Computed values

According to r²SCAN, orthorhombic Y4GeSiC (#63) has a barycentre of the filled part of the Si 3p band referenced to the Fermi energy of -1.92 eV, a 2p-projected electron count per C site in the occupied bands of 3.3 and a barycentre of the filled part of the C 2p band referenced to the Fermi energy of -2.40 eV. At the r²SCAN level, monoclinic La4CTe (#15) shows a barycentre of the filled part of the Te 5s band referenced to the Fermi energy of -12.05 eV, a 5p-projected electron count per Te site in the occupied bands of 4.4 and a barycentre of the filled part of the Te 5p band referenced to the Fermi energy of -3.92 eV. According to r2SCAN+rVV10, Y4PtPTe2 (P2/m) has a barycentre of the filled part of the Te 5s band referenced to the Fermi energy of -12.13 eV, a 5p-projected electron count per Te site in the occupied bands of 4.6 and a barycentre of the filled part of the Te 5p band referenced to the Fermi energy of -3.71 eV. According to r²SCAN, cubic InCo4S8 (#216) has a barycentre of the filled part of the S 3p band referenced to the Fermi energy of -3.43 eV. At the r²SCAN level, tetragonal Bi3GaZr2 (#115) shows a barycentre of the filled part of the Bi 6s band referenced to the Fermi energy of -10.98 eV, a 6p-projected electron count per Bi site in the occupied bands of 3.3 and a barycentre of the filled part of the Bi 6p band referenced to the Fermi energy of -2.66 eV. At the r2SCAN+rVV10 level, monoclinic Sn4AsTeSe2 (#10) shows a barycentre of the filled part of the Se 4p band referenced to the Fermi energy of -3.28 eV. According to r²SCAN, trigonal Pd2MgLaP2 (#164) has a barycentre of the filled part of the P 3p band referenced to the Fermi energy of -3.37 eV. According to r²SCAN, hexagonal Cu2U3Sb3 (#194) has a barycentre of the filled part of the Sb 5s band referenced to the Fermi energy of -9.81 eV, a 5p-projected electron count per Sb site in the occupied bands of 3.6 and a barycentre of the filled part of the Sb 5p band referenced to the Fermi energy of -2.99 eV. At the r²SCAN level, cubic AlCu3Te4 (#215) shows a barycentre of the filled part of the Te 5p band referenced to the Fermi energy of -2.91 eV. At the r²SCAN level, orthorhombic Cr2YSiC (#63) shows a barycentre of the filled part of the C 2p band referenced to the Fermi energy of -3.25 eV. According to r2SCAN+rVV10, trigonal Th2AsI2 (#164) has a barycentre of the filled part of the As 4p band referenced to the Fermi energy of -3.55 eV, a 5p-projected electron count per I site in the occupied bands of 5.1 and a barycentre of the filled part of the I 5p band referenced to the Fermi energy of -4.60 eV. According to r²SCAN, tetragonal Ni3CrLa2As4 (#115) has a barycentre of the filled part of the Ni 3d band referenced to the Fermi energy of -2.10 eV, a 4s-projected electron count per As site in the occupied bands of 1.6, a barycentre of the filled part of the As 4s band referenced to the Fermi energy of -11.72 eV, a 4p-projected electron count per As site in the occupied bands of 3.7 and a barycentre of the filled part of the As 4p band referenced to the Fermi energy of -4.03 eV.